Computed values

compound	symmetry	theory	result
trigonal Sm2PdGeRu2O12	P312	r²SCAN+rVV10	stabilisation energy of spiral magnetic order with respect to the lowest-energy collinear order 1.4 meV per magnetic atom; spin-spiral rotation angle per unit length 493 ° per nm; spin-spiral period 7 Å; angular deviation δθ from collinearity for the nearest twisted spin pair in the magnetic spiral 72 degrees
hexagonal LiCa2Mn2P3	P6_3/mmc	r²SCAN	stabilisation energy of spiral magnetic order with respect to the lowest-energy collinear order 9.8 meV per magnetic atom; spin-spiral period 14 Å; angular deviation δθ from collinearity for the nearest twisted spin pair in the magnetic spiral 52 degrees; spin-spiral rotation angle per unit length 251 ° per nm
triclinic CaFe2(CO3)4	P-1	r²SCAN+U	stabilisation energy of spiral magnetic order with respect to the lowest-energy collinear order 0.7 meV per magnetic atom; spin-spiral rotation angle per unit length 223 ° per nm; spin-spiral period 16 Å; angular deviation δθ from collinearity for the nearest twisted spin pair in the magnetic spiral 74 degrees
monoclinic FeIn2Te4	Cm	r²SCAN	stabilisation energy of spiral magnetic order with respect to the lowest-energy collinear order 6.5 meV per magnetic atom; spin-spiral rotation angle per unit length 252 ° per nm; spin-spiral period 14 Å; angular deviation δθ from collinearity for the nearest twisted spin pair in the magnetic spiral 46 degrees
monoclinic Na2FeMoO4	P2/m	r²SCAN+U	stabilisation energy of spiral magnetic order with respect to the lowest-energy collinear order 0.0 meV per magnetic atom; spin-spiral rotation angle per unit length 0 ° per nm; angular deviation δθ from collinearity for the nearest twisted spin pair in the magnetic spiral 0.00 degrees; share of the cost of twisting the spins removed by exchange frustration 10 %
triclinic SnV3O8	P1	r²SCAN+U	stabilisation energy of spiral magnetic order with respect to the lowest-energy collinear order 0.0 meV per magnetic atom; share of the cost of twisting the spins removed by exchange frustration 0.00 %; angular deviation δθ from collinearity for the nearest twisted spin pair in the magnetic spiral 0.00 degrees; spin-spiral rotation angle per unit length 0 ° per nm
trigonal FeCoGe2	P-3m1	r²SCAN	stabilisation energy of spiral magnetic order with respect to the lowest-energy collinear order 0.0 meV per magnetic atom; spin-spiral rotation angle per unit length 0 ° per nm; angular deviation δθ from collinearity for the nearest twisted spin pair in the magnetic spiral 0.00 degrees; share of the cost of twisting the spins removed by exchange frustration 40 %
monoclinic FeSc4SbO10	Pm	r²SCAN+U	stabilisation energy of spiral magnetic order with respect to the lowest-energy collinear order 4.1 meV per magnetic atom; spin-spiral rotation angle per unit length 241 ° per nm; spin-spiral period 15 Å; angular deviation δθ from collinearity for the nearest twisted spin pair in the magnetic spiral 42 degrees
trigonal ScVTe2	P-3m1	r²SCAN+rVV10	stabilisation energy of spiral magnetic order with respect to the lowest-energy collinear order 0.0 meV per magnetic atom; spin-spiral rotation angle per unit length 0 ° per nm; angular deviation δθ from collinearity for the nearest twisted spin pair in the magnetic spiral 0.00 degrees; share of the cost of twisting the spins removed by exchange frustration 65 %
BaCa2MnPHF4	R-3m	r²SCAN	stabilisation energy of spiral magnetic order with respect to the lowest-energy collinear order 6.8 meV per magnetic atom; spin-spiral period 11 Å; angular deviation δθ from collinearity for the nearest twisted spin pair in the magnetic spiral 69 degrees; spin-spiral rotation angle per unit length 339 ° per nm
monoclinic KFeCrV2O8(OH)	P2_1/m	r²SCAN	stabilisation energy of spiral magnetic order with respect to the lowest-energy collinear order 0.8 meV per magnetic atom; spin-spiral rotation angle per unit length 192 ° per nm; spin-spiral period 19 Å; angular deviation δθ from collinearity for the nearest twisted spin pair in the magnetic spiral 55 degrees
paramelaconite (Cu4O3)	-	r²SCAN+U	stabilisation energy of spiral magnetic order with respect to the lowest-energy collinear order 0.0 meV per magnetic atom; spin-spiral rotation angle per unit length 0 ° per nm; angular deviation δθ from collinearity for the nearest twisted spin pair in the magnetic spiral 0.00 degrees
Mg2VO3	C2/m	r²SCAN+U	stabilisation energy of spiral magnetic order with respect to the lowest-energy collinear order 0.0 meV per magnetic atom; angular deviation δθ from collinearity for the nearest twisted spin pair in the magnetic spiral 0.00 degrees; spin-spiral rotation angle per unit length 0 ° per nm
monoclinic LiCuMgCrO4	P2/m	r²SCAN+U	stabilisation energy of spiral magnetic order with respect to the lowest-energy collinear order 1.1 meV per magnetic atom; spin-spiral rotation angle per unit length 246 ° per nm; spin-spiral period 15 Å; angular deviation δθ from collinearity for the nearest twisted spin pair in the magnetic spiral 71 degrees
monoclinic Na2Cu3O4	C2/m	r²SCAN+U	stabilisation energy of spiral magnetic order with respect to the lowest-energy collinear order 1.5 meV per magnetic atom; spin-spiral rotation angle per unit length 200 ° per nm; spin-spiral period 18 Å; angular deviation δθ from collinearity for the nearest twisted spin pair in the magnetic spiral 58 degrees
orthorhombic Ni4Nb2O9	Pbcn	r²SCAN+U	stabilisation energy of spiral magnetic order with respect to the lowest-energy collinear order 0.0 meV per magnetic atom; share of the cost of twisting the spins removed by exchange frustration 5 %; angular deviation δθ from collinearity for the nearest twisted spin pair in the magnetic spiral 0.00 degrees; spin-spiral rotation angle per unit length 0 ° per nm
CaFe8In4V2O24	C2/m	r²SCAN+U	stabilisation energy of spiral magnetic order with respect to the lowest-energy collinear order 11.4 meV per magnetic atom; spin-spiral period 11 Å; angular deviation δθ from collinearity for the nearest twisted spin pair in the magnetic spiral 77 degrees; spin-spiral rotation angle per unit length 333 ° per nm
orthorhombic Cu3VO6	Cmc2_1	r²SCAN+U	stabilisation energy of spiral magnetic order with respect to the lowest-energy collinear order 0.0 meV per magnetic atom; share of the cost of twisting the spins removed by exchange frustration 100 %; angular deviation δθ from collinearity for the nearest twisted spin pair in the magnetic spiral 0.00 degrees; spin-spiral rotation angle per unit length 0 ° per nm
monoclinic Sr2Bi3RuO12	C2/m	r²SCAN	stabilisation energy of spiral magnetic order with respect to the lowest-energy collinear order 0.0 meV per magnetic atom; angular deviation δθ from collinearity for the nearest twisted spin pair in the magnetic spiral 0.00 degrees; spin-spiral rotation angle per unit length 0 ° per nm
rhombohedral Ba3LaMo3O12	R3c	r²SCAN+U	stabilisation energy of spiral magnetic order with respect to the lowest-energy collinear order 0.0 meV per magnetic atom; angular deviation δθ from collinearity for the nearest twisted spin pair in the magnetic spiral 0.00 degrees; spin-spiral rotation angle per unit length 0 ° per nm
Ca4MgCdNiS7	R3m	r²SCAN	stabilisation energy of spiral magnetic order with respect to the lowest-energy collinear order 1.8 meV per magnetic atom; spin-spiral rotation angle per unit length 240 ° per nm; spin-spiral period 15 Å; angular deviation δθ from collinearity for the nearest twisted spin pair in the magnetic spiral 87 degrees
Ag4CdFe2SnO8	P1	r²SCAN	stabilisation energy of spiral magnetic order with respect to the lowest-energy collinear order 0.0 meV per magnetic atom; share of the cost of twisting the spins removed by exchange frustration 10 %; angular deviation δθ from collinearity for the nearest twisted spin pair in the magnetic spiral 0.00 degrees; spin-spiral rotation angle per unit length 0 ° per nm
rhombohedral Cs3Cu2Br9	R-3c	r²SCAN	stabilisation energy of spiral magnetic order with respect to the lowest-energy collinear order 1.8 meV per magnetic atom; spin-spiral rotation angle per unit length 226 ° per nm; spin-spiral period 16 Å
tetragonal YMnCoSi2	P4/nmm	r²SCAN	stabilisation energy of spiral magnetic order with respect to the lowest-energy collinear order 0.0 meV per magnetic atom; spin-spiral rotation angle per unit length 0 ° per nm; angular deviation δθ from collinearity for the nearest twisted spin pair in the magnetic spiral 0.00 degrees; share of the cost of twisting the spins removed by exchange frustration 50 %